Calculated properties

L10 CrPt by r2SCAN → electric field gradient V_zz at Cr 0.15 ×10²¹ V/m², abs(C_Q) for Cr 0.531 MHz, highest Cr NQR frequency 0.266 MHz, electric field gradient V_zz at Pt 1.85 ×10²¹ V/m², EFG asymmetry parameter η at the Pt site 0.00
PtSn6Sb (C2/m) by r2SCAN → electric field gradient V_zz at Pt 4.60 ×10²¹ V/m², EFG asymmetry parameter η at the Pt site 0.91
NiRhPt (Cmcm) by r2SCAN → electric field gradient V_zz at Ni -0.39 ×10²¹ V/m², EFG asymmetry parameter η at the Ni site 0.97, abs(C_Q) for Ni 1.53 MHz, highest Ni NQR frequency 0.874 MHz, electric field gradient V_zz at Rh -0.29 ×10²¹ V/m², EFG asymmetry parameter η at the Rh site 0.79
Ir4PtIn5 (P4/mmm) by r2SCAN → electric field gradient V_zz at Pt 7.08 ×10²¹ V/m², EFG asymmetry parameter η at the Pt site 0.00
Ni4Ir2Pt3 (C2/m) by r2SCAN → electric field gradient V_zz at Ir 2.16 ×10²¹ V/m², EFG asymmetry parameter η at the Ir site 0.69, abs(C_Q) for Ir 42.7 MHz, highest Ir NQR frequency 23.0 MHz
SrCa4Ga2 (P2_1/m) by r2SCAN → electric field gradient V_zz at Sr 3.43 ×10²¹ V/m², EFG asymmetry parameter η at the Sr site 0.73, abs(C_Q) for Sr 25.3 MHz, highest Sr NQR frequency 4.03 MHz
NiPtCu (I4mm) by r2SCAN → electric field gradient V_zz at Pt 6.93 ×10²¹ V/m², EFG asymmetry parameter η at the Pt site 0.00
Mg3Ir3Cu2B (P-62m) by r2SCAN → electric field gradient V_zz at B -0.10 ×10²¹ V/m², abs(C_Q) for B 0.100 MHz, highest B NQR frequency 0.050 MHz